First-principles data

Crystal & Space group & Theory & Elastic constant C44 [GPa] & Poisson's ratio (Hill average) & Longitudinal speed of sound in a polycrystal [km/s] & Transverse speed of sound in a polycrystal [km/s] & Elastic Debye temperature [K] \\
\hline
tetragonal intermetallic Ti2MoAu & P4/mmm & PET-OMAD-S (machine-learned potential) & 47.16 & 0.356 & 4.700 & 2.224 & 296.8 \\
Ti5TaAu2 & P-4m2 & PET-OMat-S (machine-learned potential) & 64.50 & 0.276 & 4.997 & 2.781 & 359.5 \\
tetragonal AsBa4Sb & P4/mmm & PET-OMat-S (machine-learned potential) & 7.27 & 0.298 & 2.869 & 1.539 & 144.8 \\
hexagonal intermetallic BaHfAu2Ga2 & P-6m2 & PET-OMat-S (machine-learned potential) & 19.47 & 0.308 & 3.363 & 1.770 & 206.3 \\